DFT results

LDA run on AlGaIn2O6 (P-6m2, no. 187), nitrogen dopant on an oxygen site (NO) (next to 1 Al), 1 in 24 finished: net magnetic moment of the simulation cell (spin only) = 1 μB, largest local magnetic moment (spin contribution) = 0.417 μB
PBE run on α-sodium cobalt oxide, chlorine dopant on an oxygen site (ClO), 12.5% Cl (remark: doubtful: the run may have ended in a false, metastable or unconverged electronic or spin state) finished: net magnetic moment of the simulation cell (spin only) = 11 μB, largest local magnetic moment (spin contribution) = 2.638 μB
LDA run on ordered Sc0.25Al0.75N (P3m1, no. 156), lead dopant on an aluminum site (PbAl) (site 1 of 3), 1 in 12 (remark: doubtful) finished: net magnetic moment of the simulation cell (spin only) = 0.125 μB, largest local magnetic moment (spin contribution) = 0.046 μB
PBE run on HfO8TiZr2 (C222, no. 21), antimony dopant on a zirconium site (SbZr), 1 in 6 finished: net magnetic moment of the simulation cell (spin only) = 1 μB, largest local magnetic moment (spin contribution) = 0.372 μB
WC run on α-quartz beryllium difluoride (P3_121, no. 152), lithium dopant on a beryllium site (LiBe), 5.56% Li finished: net magnetic moment of the simulation cell (spin only) = 1 μB, largest local magnetic moment (spin contribution) = 0.140 μB
LDA run on ordered Sn1.5Si1.5N4 (P-6, no. 174), neutral missing nitrogen atom (VN) (next to 2 Si), 28-atom cell (remark: doubtful) finished: net magnetic moment of the simulation cell (spin only) = 0.000 μB, largest local magnetic moment (spin contribution) = 0.000 μB
PBE+D3(BJ) run on alpha-cadmium diphosphide, neutral missing phosphorus atom (VP) (site 1 of 2), 24-atom cell finished: net magnetic moment of the simulation cell (spin only) = 0.991 μB, largest local magnetic moment (spin contribution) = 0.156 μB
LDA run on CdMg6O7 (R-3m, no. 166), chlorine dopant on an oxygen site (ClO) (site 1 of 4), 4.76% Cl (remark: doubtful) finished: net magnetic moment of the simulation cell (spin only) = 0.000 μB, largest local magnetic moment (spin contribution) = 0.000 μB
PBE run on KNaSe (F-43m), Sr substituting for K, 25% Sr (remark: doubtful) finished: net magnetic moment of the simulation cell (spin only) = 0.482 μB, largest local magnetic moment (spin contribution) = 0.013 μB
r2SCAN+rVV10 run on thortveitite-type cadmium pyrovanadate, phosphorus dopant on an oxygen site (P_O) (site 1 of 3), 1 in 21 finished: net magnetic moment of the simulation cell (spin only) = 1 μB, largest local magnetic moment (spin contribution) = 0.359 μB
PBEsol run on C6Si5Ti (P3m1, no. 156), nitrogen dopant on a carbon site (NC) (site 6 of 6), 16.7% N (remark: doubtful) finished: net magnetic moment of the simulation cell (spin only) = 0.380 μB, largest local magnetic moment (spin contribution) = 0.234 μB
r2SCAN+rVV10 run on Ba3HfO9Ti2 (Pmm2, no. 25), potassium dopant on a barium site (KBa) (site 1 of 2), 1 in 6 (remark: doubtful: the moment doesn't fit the electron count, so bands are partly filled on this k-mesh) finished: net magnetic moment of the simulation cell (spin only) = 0.875 μB, largest local magnetic moment (spin contribution) = 0.146 μB